First-principles data

a bilayer of ZrSSe (Se-Zr-S from the bottom) on SnSe2 in AbC BcA stacking, sites lettered from the bottom, anions in capitals, strained to a common lattice by rev-vdW-DF2 with spin-orbit coupling (remark: not checked against measurements) => Ev(Γ) vs. top-surface vacuum level -5.776 eV, layer-projected weight of the valence band maximum (VBM) on layer 1 from the bottom 94 %, layer-projected weight of the valence band maximum (VBM) on layer 2 from the bottom 6 %, conduction band minimum at M relative to the top vacuum level -5.358 eV, share of the CBM partial charge density in layer 1 from the bottom 45 %, share of the CBM partial charge density in layer 2 from the bottom 55 %
W₅Si₃ (pentatungsten trisilicide) (space group I4/mcm, No. 140), W₅Si₃-type, uniaxial tension along [110], other stress components relaxed by DFT-r2SCAN => length of the most stretched W–Si bond at 0% tensile strain 2.525 angstrom, length of the most stretched W–Si bond at 1% tensile strain 2.543 angstrom, length of the most stretched W–Si bond at 2.5% tensile strain 2.570 angstrom, length of the most stretched W–Si bond at 5% tensile strain 2.616 angstrom, length of the most stretched W–Si bond at 7.5% tensile strain 2.664 angstrom, length of the most stretched W–Si bond at 10% tensile strain 2.713 angstrom
Al₂SiO₅/GaN(0001) stack, Ga atom (bonded to 4 N at 1.86 to 1.98 Å; 1.9 Å from the defect's centre; 1.7 Å into the GaN from the interface at the N face (000-1) of GaN) at an N dangling bond (backed by three Ga) (charge -1; 1.1 Å into the GaN from the interface at the N face (000-1) of GaN) in a stack by HSE06 ΔSCF (remark: atoms' shifts narrowly missed their lab check; one small model of the interface) => shift in the gallium 2p core-electron binding energy from its mean inside the pristine GaN -0.80 eV
dissociation of [Ta(C₂H₃O₂)(OH)₅]⁻ into [TaO(C₂H₃O₂)(OH)₄]²⁻ and H⁺ in water, ligand, in any protonation state: acetate by ωB97M-V/SMD//B3LYP-D4 with no outer waters and a literature proton hydration energy (remark: this method missed its lab check; the method's mean absolute error on like measurements is 4.1 log units) => pK_a at 25 °C 8.7, ΔG°_rxn(25 °C) 49.7 kJ mol⁻¹
siloxane-terminated α-quartz SiO₂(0001) surface, C atom (in C9H24HfN3; bonded to 3 H and N; one of 3 alike) of the adsorbed product of the step Hf(NEtMe)4 → Hf(NEtMe)3* + NEtMe*, surface concentration Γ = 0.70 nm⁻² by r2SCAN on r2SCAN+rVV10 geometries (remark: the product may have lower forms) => Q_Bader of C (ground state) 0.39 e, Bader charge on C in the core-hole state, including the charge of the hole -0.75 e, adsorbate's uptake of Bader electrons in response to core ionisation (overstates the charge transfer) 0.11, peak-to-peak variation of the initial-state carbon 1s shift among like atoms 0.28 eV
clean Ir(111) single-crystal surface, ordered monolayer of the thiol C6HF5S (R-SH → RS* + ½ H2, R = pentafluorophenyl), surface density 3.93 molecules per nm², 2 in each cell by BEEF-vdW on rev-vdW-DF2 geometries (remark: not checked against measurements) => φ (uncoated substrate) 5.73 eV
dissociation of adsorbed HBr into adsorbed Br and H on Al-terminated Al₃Ta(110) precovered with 7.2 Br per nm², in-plane cell area 1.4 nm² by harmonic transition-state theory on rev-vdW-DF2 (remark: this method missed its lab check on clean surfaces' barriers; the layer has a lower arrangement that the search missed; the surface itself rearranges; may include a further rebuilding of the surface; any barrier to entering the layer is left out; the saddle is mainly another motion than the bond's breaking) => log10 of the unblocked reaction probability per gas-surface encounter at 300 °C (no blocking by the layer) -3.2
ZrO₂:(La,Cl) in the polar Pca2₁ phase, 3.12% cation-site La and 1.56% anion-site Cl, fully relaxed at zero stress, one Zr₃₁LaO₆₃Cl special quasirandom structure, uniform switching path that exchanges the polar and spacer layers by DFT-r2SCAN (remark: not checked against measurements; another path to the same state is lower) => barrier height for polarization switching 63.5 meV per formula unit
third intermediate in the aqueous oxidation of the In-P bond of In(OH)2(H2O)-PH2 (a cluster model of InP) by H2O2, 2 further explicit waters, etchant at 1 mol/L, multistep oxidation; at this point: with the bond whole and a new group other than water on the metal after the oxidant has split by ωB97M-V/SMD//B3LYP-D4 => Wiberg bond index of the In–P bond to the leaving group 0.69, intrinsic atomic orbital (IAO) charge on the In center 1.37 e, intrinsic atomic orbital (IAO) charge of the departing phosphorus 0.87 e
gaseous Y(EtCp), name: (ethylcyclopentadienyl)yttrium by binary-encounter-Bethe (BEB) theory on G0W0 levels//ωB97X-D3(BJ) (remark: not checked against measurements; a ground state's spin is unsure) => total electron-impact ionization cross section at 50 eV 24.1 Å², total electron-impact ionization cross section at 70 eV 24.4 Å², total electron-impact ionization cross section at 100 eV 23.0 Å², total electron-impact ionization cross section at 200 eV 17.5 Å², total electron-impact ionization cross section at 500 eV 10.0 Å², total electron-impact ionization cross section at 1000 eV 6.03 Å²
a-InZnO (In:Zn = 1:1), O atom (bonded to 2 In and 2 Zn; 2.79 Å from the defect) at interstitial H (charge -1; as H on metal; nearest metals Zn at 1.7 Å, Zn at 1.7 Å, Zn at 2.1 Å, In at 3.4 Å and Zn at 3.5 Å) by DFT-r2SCAN (remark: such values missed their lab check; a learned potential made the glass; usually not the lowest form at this charge; includes a lasting rearrangement of the glass) => C_Q(¹⁷O) 3.37 MHz, EFG tensor asymmetry 0.64
hexagonal wurtzite ZnO(0001) surface hydroxylated with 5.6 bridge-bonded OH per nm², reaction O-InCl2* + H2O → O-InCl(OH)* + HCl (co-reactant's ligand exchange; following O-H* + InCl3 → O-InCl2* + HCl; the grafted In is bonded to one O and one OH of the surface), A = 1.08 nm² per surface cell by RPBE//r2SCAN+rVV10 (remark: not checked against measurements; the polar slab has an unscreened field) => energy of adsorption before reaction, with negative values for bound states -0.78 eV, energy change on going from the separated reactants to the separated products 0.73 eV, reaction energy from separated reactants to separated products, best site found 0.64 eV